compound & symmetry & system & measured & theory & remark & E_f [eV per atom] \\
\hline
Li4MnTe3O12 & P2 & - & - & PBE+U & - & -1.84 \\
CoNbSe4 & - & 2D slab & - & SevenNet-0 (machine-learned potential) & - & -0.53 \\
ordered Ge0.5Sn2.5N4 & R-3m & - & - & PET-OMat-S (machine-learned potential) & - & 0.16 \\
ordered RbBr0.5I0.5 & P4/mmm & - & - & DFT (LDA) & - & -2.14 \\
L12 PtNi3 & Pm-3m & - & - & DFT-PBEsol & - & -0.07 \\
Ge2CN4 & Aea2 & - & - & MACE-MPA-0 (machine-learned potential) & - & 0.01 \\
Ba2Ag2CSe & P-6m2 & - & - & LAK & doubtful: it includes the strain energy of another functional's geometry & -0.06 \\
CsCl-type rubidium bromide & Pm-3m & - & RbBr (Fm-3m): formation enthalpy = -389 kJ/mol (298 K) & DFT (r2SCAN) & - & -2.06 \\
In2GaSbAs2 & Imm2 & - & - & DFT-PBEsol & - & -0.18 \\
SrNi2As2 & P4/nmm & - & - & SCAN & doubtful: it includes the strain energy of another functional's geometry & -0.72 \\
BaPbZr2O6 & Amm2 & - & - & MACE-MPA-0+D3(BJ) (machine-learned potential) & - & -3.06 \\
LiVF4 & I4_1/a & spins ferromagnetic & - & revPBE & doubtful: it includes the strain energy of another functional's geometry & -2.65 \\